Compound  System  Theory  Remark  Thermochemical threshold energy at 0 K [eV]
the gas-phase dissociative ionization e⁻ + GeCl4(NHMe2) → GeCl3(NHMe2)⁺ + Cl + 2 e⁻  -  B2GP-PLYP-D3(BJ)//ωB97X-D3(BJ)  not checked against measurements  9.28
the gas-phase dissociative electron attachment e⁻ + CuCl(C2Me2) → Cu(C2Me2) + Cl⁻  C2Me2: 2-butyne  r2SCAN-D4//ωB97X-D3(BJ)  not checked against measurements  1.60
gas-phase negative ion formation via e⁻ + SiH₃(NiPr₂) → SiH₂(NiPr₂)⁻ + H  -  B2GP-PLYP-D3(BJ)//ωB97X-D3(BJ)  not checked against measurements  2.71
gas-phase dissociative ionization e⁻ + InCl2(dmp) → InCl2 + dmp⁺ (rearranged) + 2 e⁻  dmp: 3-dimethylaminopropyl  r2SCAN-D4//ωB97X-D3(BJ)  not checked against measurements  8.37